First-principles data

When tetragonal ZnLa2N2 in I4/mmm is calculated with optB86b-vdW, the V/N is 18 Å³ per atom.

We ran HSE06 on TiAl3-type VPd3 (remark: doubtful: the run may have ended in a false, metastable or unconverged electronic or spin state) and found that its net magnetic moment μ is 0.3 μ_B/atom.

When tetragonal Mg2Sc2Ni in I4/mmm (+2% biaxial strain in the (001) plane) is calculated with HSE06, the V/N is 20 Å³ per atom.

We ran PBEsol on CsCl-type VRu (+4.5% uniaxial strain along [111], other dimensions held) and found that its calculated band gap is 0.0 eV. In experiments on unstrained VRu (CsCl type, Pm-3m), the band gap is 0 eV (a metal, no gap).